Simulation summary

structural model 2 of the SiO$_{2}$ film on Si$_{3}$N$_{4}$, Si atom (bonded to 3 O at 1.61 to 1.64 Å and 1 N at 1.73 Å; 0.8 Å into the amorphous SiO2 from the interface) in a stack; hybrid DFT (HSE06) (remark: one small model of the interface); intrinsic-atomic-orbital (IAO) charge of Si (ground state): 1.75 e
F-terminated m-ZrO$_{2}$(-111) (18.0 F nm⁻²), ligand transfer F* + GeCl4 → Cl* + GeFCl3, which hands Cl to a top Zr atom (originally bonded to 5 F and 3 O), 1.33 nm² surface cell; HSE06-D3(BJ)//r2SCAN+rVV10 (remark: r2SCAN+rVV10 missed its lab check on barriers; a higher saddle may lie on the way; the starting site has a lower form; the surface is metastable, as it has a lower form); activation barrier (from the adsorbed state): 0.91 eV; transition-state energy (relative to the separated reactants): 0.30 eV; reverse barrier (from the adsorbed products): 0.11 eV; overall barrier (largest rise from any state to a later one, desorption included): 1.06 eV
amorphous In-Ga-Zn oxide (In:Ga:Zn = 1:2:1), Zn atom (neighbours O at 1.88, 1.99, 2.05 and 2.10 Å; nearest metal Ga at 2.92 Å; 3.76 Å from the defect) at interstitial H (charge +1; as a hydroxyl; nearest metals Ga at 2.4 Å, Ga at 2.4 Å, Ga at 2.7 Å, Ga at 2.8 Å and Ga at 3.2 Å); r2SCAN ΔSCF (remark: not checked against measurements; a learned potential made the glass; includes a lasting rearrangement of the glass; without the cell's charged background, about 0.2 eV higher per unit of positive charge); core-level Zn 2p binding-energy shift (relative to its element's mean in the defect-free film): 0.18 eV
(0001) surface of β-Si$_{3}$N$_{4}$ bearing 6.0 NH$_{2}$ and 6.0 NH per square nanometer, band of the antisymmetric N-H stretch of hydrogen-bonded NH2 bonded to two Si (one mode per cell) at the reacting site after the step N-MoF5* + NH3 → N-MoF4(NH2)* + HF (earlier: MoF6 binds at N-H and loses F as HF; one surface proton had also moved), cell area 1.5 nm²; DFT-PBEsol (remark: the product may have lower forms); mean length of the stretching bonds: 1.063 Å
(001) face of bare monoclinic HfO$_{2}$, ordered monolayer of the carboxylic acid C11H5F17O2 (R-COOH → RCOO* + H*, R = 1H,1H,2H,2H-perfluorodecyl, H* on a surface anion); rev-vdW-DF2 (remark: this kind of calculation missed its lab check; at one density or more, includes a rearrangement of the surface); packing density with the lowest energy per molecule (out of 1.9, 2.53 and 3.79): 1.90 molecules/nm²
zinc-blende gallium arsenide, interstitial C atom, charge 0, spin 1, about Cs symmetry, nucleus: As with 1 C at 1.84 Å and 2 Ga at 2.41 Å, 1.84 Å from the atom with the most spin; DD-PBE0 on HSE06 geometries; quadrupole coupling eQVzz/h of ⁷⁵As: 76.4 MHz; net spin on the atom (in its Voronoi cell): 0.607 electrons
α-cristobalite SiO$_{2}$(101) slab bearing 4.9 single silanols (≡Si-OH) per square nanometer of surface, band of the O-H stretch of hydrogen-bonded OH bonded to Si (one mode per cell) at the reacting site before the step Hf-O-H* + SiH3(NiPr2) → Hf-O-SiH3* + HNiPr2 (earlier: HfCl4 binds at O-H and loses Cl as HCl, then H2O replaces the grafted group's Cl with OH, releasing HCl (three times)), cell area 1.6 nm²; rev-vdW-DF2; mean length of the stretching bonds: 0.994 Å
Pt(111) with adsorbed N$_{2}$O; rev-vdW-DF2 (remark: this method missed its lab check); adsorption energy (negative if bound): -0.20 eV; formation energy (against NH3(g), H2O(g) and H2(g)): 4.19 eV
Co_6 on bare Si(100)-p(2×2) with tilted (buckled) dimers, most stable isomer lying flat on the surface; r2SCAN+rVV10 (remark: an atom lies within the surface; its magnetic state differs between methods; the flat form isn't level); shortest Co-Co distance within the cluster: 2.32 Å; shortest distance to a surface Si atom: 2.22 Å; net Hirshfeld spin moment on the cluster: 8.4 μB; adhesion energy against the free cluster frozen in this shape (positive if bound): 13.82 eV
clean (111) surface of bixbyite In$_{2}$O$_{3}$, ligand transfer O* + CCl4 → O-CCl3* + Cl*, which hands Cl to a top In atom (originally bonded to 5 O), 1.78 nm² surface cell; HSE06-D3(BJ)//r2SCAN+rVV10 (remark: not checked against measurements; the ligand ends on another atom); reaction energy (from the separated reactants to the product): -3.09 eV
polar orthorhombic (Pca21) ZrO2 with Ti on 6.25% of the cation sites, (111) film at -1% biaxial strain, one quasi-random Zr30Ti2O64 cell, single domain, axis 1 the long one and 3 along the polarization as counted from fluorite; DFT (LDA) (remark: not checked against measurements); elastic constant C11: 416 GPa; elastic constant C22: 394 GPa; elastic constant C33: 366 GPa; elastic constant C23: 132 GPa; elastic constant C13: 131 GPa; elastic constant C12: 174 GPa
H-covered 4H-SiC(0001), neutral P atom on Si's site, 0.98 nm² cell; r2SCAN+rVV10 (remark: this method missed its lab check); segregation energy from the fifth atomic layer to the top atomic layer (negative if favourable): -0.24 eV; segregation energy from the fifth atomic layer to the third atomic layer (negative if favourable): -0.05 eV; segregation energy from the fifth atomic layer to the top atomic layer, with that site's H gone to the gas as ½ H2 (negative if favourable): -1.23 eV
reaction Ru(EtCp)(dmpd)* + O* → Ru(EtCp)* + CH3C(CH2)CHC(CH3)CH2O* on Ru(0001), dmpd: 2,4-dimethylpentadienyl; harmonic transition-state theory on RPBE//rev-vdW-DF2 (remark: an adsorbed state has a lower form, perhaps behind a barrier; the path may rise further; a lower path, on which other bonds change too, may exist; only an estimate, as no saddle converged); log10 of the forward rate constant in s⁻¹ (200 °C, per site at unit coverages): -2.9; log10 of the forward rate constant in s⁻¹ (300 °C, per site at unit coverages): -0.3; log10 of the forward rate constant in s⁻¹ (400 °C, per site at unit coverages): 1.5
single silver adatom on a bare AlN(10-10) surface; transition-state theory on HSE06//r2SCAN+rVV10 with r2SCAN+rVV10's prefactor (remark: the same calculation in r2SCAN+rVV10 missed its lab check on barriers); rate per path of hopping in the second easiest direction (25 °C): 160 s⁻¹; rate per path of hopping in the second easiest direction (100 °C): 19000 s⁻¹; rate per path of hopping in the second easiest direction (250 °C): 4.6e+06 s⁻¹; rate per path of hopping in the second easiest direction (400 °C): 9.4e+07 s⁻¹
CH$_{3}$NC(CH$_{3}$)NCH(ads) → CH$_{3}$NC(CH$_{3}$)NC(ads) + H(ads) on the Ni(111) surface; harmonic transition-state theory on r2SCAN+rVV10//rev-vdW-DF2 (remark: the same calculation in rev-vdW-DF2 missed its lab check on barriers); log10 of the forward rate constant in s⁻¹ (200 °C): 7.6; log10 of the forward rate constant in s⁻¹ (300 °C): 8.6; log10 of the forward rate constant in s⁻¹ (400 °C): 9.3; log10 of the backward rate constant in s⁻¹ (300 °C, per site at unit coverages): 5.9
RhI* -> Rh* + I* on RhAl(110) terminated by both Al and Rh; r2SCAN+rVV10//rev-vdW-DF2 (remark: this method puts whole depositions too far uphill); reaction energy (each species adsorbed separately): 0.11 eV
tetrahydrofuran adsorbed on hydroxylated α-Al2O3(0001), with 15.3 bridging OH per nm², coverage 0.73 per nm², intact; HSE06-D3//r2SCAN+rVV10 (remark: not checked against measurements); adsorption energy (negative if bound): -0.70 eV
clean TiN(100), tricarbonyl(trimethylenemethane)ruthenium adsorbed on a full inhibitor layer of ethanethiol (bound by EtSH → C2H5S* + ½ H2; 5.0 per nm²), 1.78 nm² supercell; rev-vdW-DF2//r2SCAN+rVV10 (remark: not checked against measurements; its electronic state is in doubt); molecular adsorption energy (negative if bound): -0.36 eV
gas-phase unimolecular decomposition of the AlH$_{3}$(NH$_{3}$) cation to the AlH$_{3}$ cation and neutral NH$_{3}$; ωB97M-V//ωB97X-D3(BJ) (remark: not checked against measurements); dissociation energy at 0 K: 2.58 eV
gaseous WCl5(NHMe), name: pentachloro(methylamido)tungsten; binary-encounter-Bethe (BEB) theory on Hartree-Fock orbitals with an ωB97M-V threshold (remark: not checked against measurements; Hartree-Fock's electronic state may differ from DFT's); total electron-impact ionization cross section at 70 eV: 23.5 Å²; total electron-impact ionization cross section at 100 eV: 22.9 Å²; total electron-impact ionization cross section at 200 eV: 18.1 Å²; total electron-impact ionization cross section at 500 eV: 10.5 Å²; total electron-impact ionization cross section at 1000 eV: 6.37 Å²
chlorine substituting for oxygen in amorphous indium gallium oxide with In:Ga = 1:1, charge +1, as a chloride ion, with Cl bonded to Ga at 2.45 Å, In at 2.51 Å, Ga at 2.60 Å, In at 2.85 Å; DFT (r2SCAN) (remark: a learned potential made the glass); highest harmonic wavenumber of the defect's atoms, with the host held: 261 cm-1; Bader charge of that Cl: -0.65 e
product complex of the gas-phase protolysis Cu(acac)2 + HI → Cu(acac)I + Hacac, doublet; Hacac: acetylacetone (enol), acac: acetylacetonate; ωB97X-D3(BJ); H-O distance (bond that the reaction forms): 0.99 Å; H-O Mayer bond order (bond that the reaction forms): 0.90
iridium (Ir) (Fm-3m), free-standing (110) slab, 1.77 nm thick,, 13 monolayers, 300 K, transport along [001]; RPBE on rescaled r2SCAN geometries (remark: not checked against measurements); ballistic conductance per width (Fermi level shifted by -0.2 eV): 28.2 G₀/nm; ballistic conductance per width (Fermi level shifted by -0.1 eV): 27.1 G₀/nm; ballistic conductance per width (Fermi level shifted by +0.1 eV): 28.8 G₀/nm; ballistic conductance per width (Fermi level shifted by +0.2 eV): 30.2 G₀/nm
SiC (P63mc), interstitial Si at the C core of the basal 90° Shockley partial, 4H polytype, Burgers vector 1/3⟨1-100⟩, line along ⟨11-20⟩, glide plane (0001), core structure: glide set, with the double-period reconstruction, one defect per 12.3 Å of line; HSE06 on r2SCAN geometries (remark: the same calculation in r2SCAN missed its lab check in Si); binding energy to the dislocation (positive if they attract, Fermi level 0.49 eV above the valence band): 4.37 eV; binding energy to the dislocation (positive if they attract, Fermi level 2.91 eV above the valence band): 7.44 eV